Crystal, Symmetry, Method, Volume [Å³/atom]
Cs2ZnPbCl6, Fm-3m, r2SCAN, 30.0